First-principles data

[DFT (r2SCAN)] Nb2NiN3 (space group #193): shear modulus = 172 GPa, modulus of elasticity in tension = 433 GPa
[r²SCAN+U] V2GaO4 (space group #109): shear modulus = 79 GPa, modulus of elasticity in tension = 210 GPa
[DFT (r2SCAN)] FeCo5Al6As2 (space group Cm): shear modulus = 42 GPa, modulus of elasticity in tension = 112 GPa
[DFT (r2SCAN)] full-Heusler SnTiFe2: shear modulus = 74 GPa, modulus of elasticity in tension = 188 GPa
[r²SCAN+U] HfCu6O8 (space group #225): shear modulus = 45 GPa, modulus of elasticity in tension = 123 GPa
[DFT (r2SCAN)] Y2Cu3 (space group Cmce): shear modulus = 23 GPa, modulus of elasticity in tension = 63 GPa
[DFT (r2SCAN)] BaCoO2 (space group I-42d): shear modulus = 28 GPa, modulus of elasticity in tension = 76 GPa
[r²SCAN+rVV10] ZnRbSb (space group #129): shear modulus = 12 GPa, modulus of elasticity in tension = 30 GPa